compound, space group, system, theory, remark, result
Au7Ag6 (10-11) surface, R-3m, film thickness 9.3 Å, PBEsol, "doubtful: the k-mesh, or the interpolation on it, may be too coarse", electronic DOS in a window of about ±0.2 eV centered on the Fermi energy 0.258 states/eV per atom
BaBe2N2 (101) surface, I4/mcm, film thickness 9.3 Å, r²SCAN+rVV10, doubtful: it includes the strain energy of another functional's geometry, surface energy per unit area 1.2 J m-2
CaRu2P2, I4/mmm, "neutral V_{Ca}, supercell of 25 atoms", SOGGA, -, electronic DOS in a window of about ±0.4 eV centered on the Fermi energy 0.373 states/eV per atom
PbGe2Br6, R-3m, "neutral Ge_{Pb}, supercell of 36 atoms", r²SCAN+rVV10, "doubtful: the cells may differ in a second way, such as a distortion that only some of them made, so their differences needn't come from the stated change", maximum host-atom displacement 0.234 Å
LaAuAs, P6_3/mmc, -, PBEsol, -, compression modulus 93 GPa
W2Sn2S7Se, Cm, "neutral V_{S} (site 2 of 5), supercell of 36 atoms", PBEsol, -, electronic DOS in a window of about ±0.4 eV centered on the Fermi energy 0.327 states/eV per atom
ordered In0.625Ga0.375Te, I4/mmm, "neutral Te_{Ga} (site 1 of 2), 32 atoms per supercell, pure elements as reference", LDA, doubtful: it includes the strain energy of another functional's geometry, E_f 0.2 eV
BaIn3Bi (100) surface, I4mm, film thickness 7.3 Å, r²SCAN, "doubtful: the cells may differ in a second way, such as a distortion that only some of them made, so their differences needn't come from the stated change", electronic DOS in a window of about ±0.2 eV centered on the Fermi energy 0.462 states/eV per atom
MgSc2MoO6, R3, "neutral Mo vacancy, 40-atom cell", HSE12, -, computed maximum bandgap in the neighbourhood of the Fermi energy 1.839 eV; computed energy of the lowest unoccupied state relative to the highest occupied state 0.938 eV; M_tot per cell 2 Bohr magnetons; maximum site-projected spin moment 0.549 Bohr magnetons
LuMoN3, R3c, -, r²SCAN, -, conduction-band effective mass 0.59 m_0
Ta4WSe10, Cm, -, MS-B86bl, doubtful: it includes the strain energy of another functional's geometry, enthalpy of formation -0.7 eV atom⁻¹
CaMgCo3O8, Cm, -, PBEsol, -, average volume per atom 10 A^3/atom
Nb2CSe2, R-3m, -, HSE12s, -, electronic DOS in a window of about ±0.2 eV centered on the Fermi energy 0.186 states/eV per atom
MoSn2, I4/mcm, "neutral H_{i}, 24-site supercell, μ_Mo at the Mo-rich limit", PBEsol, -, E_f 0.6 eV
Sc2PdPt3Zn3, Cm, -, WC, doubtful: it includes the strain energy of another functional's geometry, energy relative to the composition-weighted average of Sc2Pt4Zn3 and Sc2Pd4Zn3 in their C2/m forms -6.020 meV atom⁻¹
CaPd4Zn2, I4/mmm, -, r²SCAN, -, average volume per atom 16 A^3/atom
In4GaNAs4, I-4, "neutral In vacancy, 30-atom cell, from the pure elements", HSE06, doubtful: it includes the strain energy of another functional's geometry, E_f 4.7 eV
SnZnGe2O6, C2/c, "(010) surface, 10.2 Å film", HISS, doubtful: it includes the strain energy of another functional's geometry, surface energy per unit area 0.8 J m-2
ordered Hf2.5Ti0.5Rh2, P4/mmm, -, r²SCAN, -, average volume per atom 18 A^3/atom
Ta2MoN3, P-62m, "(10-10) surface, 13.4 Å film", PBEsol, -, work function φ 4.6 eV
Cs4HgP2, R-3m, "neutral Hg_{P}, supercell of 28 atoms", LDA, doubtful, M_tot per cell 0.000 Bohr magnetons; maximum site-projected spin moment 0.000 Bohr magnetons
Ga2STe2, Imm2, -, SG4, doubtful: it includes the strain energy of another functional's geometry, enthalpy of formation -0.3 eV atom⁻¹
Au4In2Sb, R-3m, "(10-11) surface, 15.6 Å film", PBEsol, -, surface energy per unit area 0.5 J m-2
LiYPo2, R-3m, -, PBEsol, -, Debye characteristic temperature from elastic data 177.1 K
NbS2, R-3m, "sheet, 4 layers", r²SCAN+D3(BJ), -, electronic DOS in a window of about ±0.2 eV centered on the Fermi energy 0.608 states/eV per atom
CaCu2GeS4 (100) surface, I-42m, film thickness 5.8 Å, r²SCAN+rVV10, -, conduction band minimum below the vacuum level 3.7 eV
Hf4Mn2Fe3Co3, P-1, -, BEEF-vdW, -, magnetic moment per atom 0.7 μ_B/atom
BaPdAg2 (11-20) surface, R-3m, film thickness 6.9 Å, PBEsol, -, work function φ 3.6 eV
Ca2Ag5Zn5, Pmmm, "neutral Ca_{Ag} (next to 5 Ag, 3 Ca and 4 Zn), supercell of 24 atoms", r²SCAN, -, average outward displacement of the defect's nearest neighbors 0.082 Å; maximum host-atom displacement 0.214 Å
Nb2TiVS5O3, Cm, -, SCAN, -, magnetic moment per atom 0.2 μ_B/atom
Pd2AuSn4, C2/m, -, PET-OMat-S (machine-learned potential), -, enthalpy of formation -0.3 eV atom⁻¹
KTaN2, I-42d, "neutral O_{i}, 32 atoms per supercell, pure elements as reference", r²SCAN+D3(BJ)-ATM, -, E_f -0.7 eV